Calculated properties

MACE-MPA-0 (machine-learned potential) predicts that tetragonal HfV2CN2 [I4mm, no. 107] has a softest optical mode frequency at q = 0 (negative if unstable) of 114.2 cm-1.

vdW-DF2 gives Y2In2S [R-3m] an average volume per atom of 28.8 A^3/atom.